DFT results

harmonic transition-state theory on r²SCAN+rVV10//rev-vdW-DF2 run on the reaction CCHCH2CHCCH2CH2CHO* + O* → CCHCH2CHCCH2CH2CO* + OH* on Ir(111) (remark: the same calculation in rev-vdW-DF2 missed its lab check on barriers) finished: common logarithm of the rate constant of the forward reaction in s⁻¹ per site, at 200 °C and unit coverages = 6.3, common logarithm of the rate constant of the forward reaction in s⁻¹ per site, at 300 °C and unit coverages = 7.5, common logarithm of the rate constant of the forward reaction in s⁻¹ per site, at 400 °C and unit coverages = 8.4, base-10 logarithm of the per-site reverse rate constant in s⁻¹ at 300 °C and unit coverages = 1.4
PBEsol ΔSCF on r²SCAN+rVV10 geometries run on hydroxylated monoclinic HfO2(-111), with 2.3 terminal OH and 2.3 bridging OH per nm², C atom (in C12H14Hf; bonded to 3 C and Hf; C-C 1.41 to 1.49 Å, C-Hf 2.62 Å) of the adsorbed product of the step O-H* + O-Hf(MeCp)2(OMe)* → (O)2Hf(MeCp)2* + MeOH (earlier: Hf(MeCp)2Me(OMe) binds at O-H and loses Me as CH4), coverage 0.76 per nm² (remark: its lab check passed, but had no case like this; the product may have lower forms) finished: C 1s XPS binding energy referred to the vacuum level of the surface before adsorption and calibrated to a single measured peak = 289.90 eV